compound & space group & method & remark & E_mix (ref. Cs2CdPb and Rb2CdPb, both Cmcm) [meV per atom] \\
\hline
CsRbCdPb & Ama2 & DFT-LDA & doubtful: it includes the strain energy of another functional's geometry & 2.461 \\